bare molybdenum(110), inhibitor layer of trimethoxy(phenyl)silane (bound by SiPh(OMe)3 → SiC9H13O3* + ½ H2), 1.54 nm² cell | RPBE//r2SCAN+rVV10 (remark: r2SCAN+rVV10 missed its lab check on layers' densities and losses) | saturation coverage θ_sat (filled until no sites remain or further molecules gain over 2.0 eV less than the first) 1.3 molecules per nm²
Ru(0001), with a full layer of H in fcc hollows, MoO2Cl2 adsorbed, 1.01 nm² cell, gas at 10 Pa | transition-state theory on optB88-vdW//r2SCAN+rVV10 (remark: not checked against measurements; another reaction may be faster) | log10 θ_mol,eq (fractional, non-reactive) at 250 °C -8.2
aqueous half-reaction [WO(OH)3(H2O)2] + e⁻ ⇌ [W(OH)5(H2O)]⁻ | PBE0-D3(BJ)/SMD//B3LYP-D4 with no outer waters and a literature proton hydration energy (remark: the same calculation in ωB97M-V/SMD missed its lab check; the method's mean absolute error on like measurements is 0.38 V) | E°_red (vs. SHE) -1.56 V
perovskite BaTiO₃ with 1 Y and 1 Ta both substituting for Ti per 8 formula units, lowest arrangement found, stress-free, space group Cm, pseudocubic axes a ≤ b ≤ c | DFT (LDA) (remark: not checked against measurements) | a 3.989 Å | lattice constant b 3.989 Å | lattice constant c 4.083 Å | unit-cell volume per formula unit (V/Z) 64.96 Å3 | average inter-octahedral bond angle at the shared anions 172.5 degrees | maximum absolute deviation of the lattice angles α, β, γ from 90° 0.2 degrees
InGaZnO₄ (IGZO) (P2/m), native gallium interstitial, Ga and Zn ordered in rows, charge +2, spin 1/2, about Cs symmetry, nucleus: Zn with 5 O at 1.93 to 2.14 Å, 4.81 Å from the atom with the most spin, mean of 2 alike | r2SCAN on HSE06 geometries (remark: this charge is never the stable one) | ∫(ρ↑ − ρ↓) dV over the atom's Voronoi cell 0.006 electrons
β-gallium oxide (C2/m), erbium incorporated on the gallium sublattice, octahedral Ga site, neutral, 1e20 defects/cm³, axes b < c < a | PBEsol (partly with r2SCAN force constants) + T-matrix and Boltzmann transport (remark: the same calculation in r2SCAN missed its lab check) | lattice thermal conductivity along the a axis at 300 K 9.64 W/m-K | lattice thermal conductivity along the b axis at 300 K 16.3 W/m-K | lattice thermal conductivity perpendicular to the ab plane at 300 K 12.3 W/m-K
gas-phase dissociative ionization e⁻ + InBr3(NHMe2) → InBr3⁺ + HNMe2 + 2 e⁻ | r2SCAN-D4//ωB97X-D3(BJ) (remark: not checked against measurements) | thermochemical threshold Eth(0 K) 11.42 eV
Ir (iridium) (Fm3̄m), P trapped at a vacancy, P next to 12 Ir, including the vacancy's formation, P taken from PH3 with release of H2 | PBEsol on rescaled r2SCAN geometries (remark: not checked against measurements) | dissolution energy neglecting zero-point vibrations 0.97 eV | zero-point-corrected dissolution energy (zero-point term from r²SCAN) 0.77 eV
one Ir atom on free-standing monolayer 1H-MoS2 with three empty S columns about one ring | r2SCAN+rVV10 (remark: this method missed its lab check) | Eb at the lowest-energy site, relative to the free atom (positive = bound) 7.00 eV | most favorable site energy measured from bulk iridium 0.58 eV | relative energy of the deepest site (zero: adatom on pristine sheet) -3.80 eV
TiAlN2 (I41/amd), Pt on N's site, an ordered alloy | DFT (r2SCAN) (remark: not checked against measurements) | Pt impurity formation energy, referenced to bulk Pt and N₂ 8.51 eV
alpha-silicon nitride (P31c), sodium incorporated on the silicon sublattice, on the 6c site with 4 N neighbours at a mean 1.74 Å | r2SCAN with HSE06 band edges | zero-phonon line for hole capture in charge state -2 3.11 eV | lattice reorganization energy λ (h⁺ capture, initial q = -2) 2.00 eV | average phonon energy for hole capture in charge state -2 25 meV | Huang–Rhys factor S (lower bound, hole capture, q = -2) 79.9 | crossing-point barrier for nonradiative multiphonon hole capture by the center in charge state -2 0.15 eV | free-to-bound emission linewidth at 300 K (hole capture in charge state -2) 0.79 eV
a-SiO₂ surface, OH coverage 4.1 nm⁻², etch step (*O)3Si(OH) + HCl(g) → (*O)3SiCl + H2O(g) (HCl replacing OH), at a site where one Si atom starts bonded to O at 1.59, O at 1.61, O at 1.64, O at 1.65 Å, 1.45 nm² cell | ωB97M-V//r2SCAN+rVV10 (remark: r2SCAN+rVV10 missed its lab check on barriers; a lower path may exist; one patch of a glass that a learned potential made; one site of one small amorphous model; the surface is metastable, as it has a lower form) | activation energy from the adsorbed state 1.27 eV | saddle-point energy relative to the separated reactants 0.86 eV | backward barrier from the adsorbed product state 0.62 eV
aqueous Zr(OH)₃-OZr(OH)₃ + NH₃ reaction (Zr–O cleavage, ZrO₂ cluster model), 3 further explicit waters, etchant at 1 mol/L, a path on which the metal first binds the new group | ωB97M-V/C-PCM//B3LYP-D4 (remark: this method missed its lab check; includes the metal's uptake of water; the metal may hold too few waters; forms with a further bridge, which can be much lower, were left out) | ΔG of the reactant complex vs. separated reactants (25 °C) -99.1 kJ/mol | relative Gibbs energy of TS1 (Zr-N formation, 25 °C, separated reactants taken as zero) -88.8 kJ/mol | Gibbs free energy of the intermediate (bond intact, new non-water ligand on the metal) relative to the separated reactants at 25 °C -144.6 kJ/mol | ΔG‡(TS2) with respect to the separated reactants for Zr–O bond scission at 25 °C -64.5 kJ/mol | free energy of the product complex with respect to the isolated reactants at 25 °C -85.6 kJ/mol
(0001) face of wurtzite-structure ZnO after hydroxylation, carrying 5.6 OH bridges per nm², C atom (in C3H9Si; bonded to 3 H and Si; one of 3 alike) of reacted SiMe3Cl (split into C3H9Si (on O) and Cl (on Zn)), coverage 0.92 per nm² | r2SCAN+rVV10 (remark: the slab has an unscreened polarization field; other products may be lower) | smallest bonded C–H distance 1.09 Å | maximum C–H bond length 1.10 Å | internuclear distance of the carbon-silicon bond 1.88 Å | perpendicular height above the outermost heavy atom of the adsorbate-free substrate 2.1 Å
hydroxylated m-HfO₂(1̄11) slab with 2.3 singly coordinated and 2.3 bridge-bonded OH groups per nm² of surface, C atom (in C2H6HfO2; bonded to 3 H and O; C-O 1.43 Å) of the adsorbed product of the step O-H* + O-Hf(OMe)3* → (O)2Hf(OMe)2* + MeOH (earlier: Hf(OMe)4 monomer binds at O-H and loses OMe as MeOH), coverage 0.76 per nm² | r2SCAN on r2SCAN+rVV10 geometries (remark: the product may have lower forms) | ground-state Bader charge of C 0.48 e | net Bader charge of the core-ionized carbon atom, core-hole charge included -0.60 e | increase in the adsorbate's Bader electron population with the core hole (an overestimate of the charge transfer) 0.18
L12 Al3Sc (Pm-3m), In on Al's site | RPBE (remark: not checked against measurements) | algebraically smallest eigenvalue of Pij, the elastic dipole tensor (positive if the crystal expands) 3.5 eV | median of the three elastic dipole tensor eigenvalues (positive when the crystal tends to expand) 4.3 eV | largest principal value of the elastic dipole tensor (positive for lattice expansion) 4.3 eV